DFT results

1. HfSi2C3 (P3m1), B dopant on a Si site (B_Si) (site 3 of 4), 1 of 16 replaced: r2SCAN+rVV10 substitution energy 3.39 eV
2. Ta3MoC4 (Pm-3m): r2SCAN (remark: doubtful) formation energy referenced to the Fm-3m phases of TaC and MoC -5.563 meV per atom
3. InGa7As8 (Pm), neutral H interstitial (H_i), 32-atom supercell, referenced to the pure elements: vdW-DF-cx (remark: doubtful: it includes the strain energy of another functional's geometry) ΔEf 1.73 eV
4. ZrMoSe3Te (P3m1), S substituting for Se (site 3 of 3), 1 in 12: r2SCAN+rVV10 substitution energy -0.59 eV
5. ScHfPd6 (P4/mmm), Cd dopant on a Pd site (Cd_Pd) (next to 4 Hf and 8 Pd), 1 of 24 replaced: r2SCAN cell parameter a 4.017 angstrom, unit-cell edge length c 7.862 angstrom, ⟨d⟩ from the doped site to its 12 NNs 2.842 angstrom, ΔV_atom/V_atom 0.909 %
6. MgZn3Se2Te2 (P3m1), Fe dopant on a Zn site (Fe_Zn) (next to 1 Se and 3 Te), 1 of 12 replaced: LDA (remark: doubtful: it includes the strain energy of another functional's geometry) substitution energy 1.87 eV
7. Mg5AgSn4 (P4/mmm): OFR2 DOS within ~0.2 eV of EF 0.396 states/eV per atom
8. WIrO6 (Fm-3m), Nb dopant on a W site (Nb_W), 1 of 4 replaced: r2SCAN+rVV10 DOS within ~0.4 eV of EF 0.492 states/eV per atom
9. Ag6SnSb (P4/mmm), neutral vacant Sb site (Va_Sb), 32-atom supercell: r2SCAN mean outward NN displacement Δr around the defect -0.068 angstrom, maximum atomic displacement in the host lattice 0.099 angstrom
10. TiCuSb (I4/mmm), neutral vacant Ti site (Va_Ti), 30-atom supercell: r2SCAN mean outward NN displacement Δr around the defect -0.065 angstrom, maximum atomic displacement in the host lattice 0.204 angstrom
11. CaScCuS3 (Cmcm), Cl dopant on a S site (Cl_S) (5-fold site), 1 of 18 replaced: r2SCAN cell parameter a 3.745 angstrom, b-axis length 12.52 angstrom, unit-cell edge length c 9.775 angstrom, average distance from the dopant site to its nearest neighbor 2.490 angstrom, ΔV_atom/V_atom 0.641 %
12. ZrNiGe (Pnma): PET-OMat-S (machine-learned potential) mean atomic volume 15.7 Å³/atom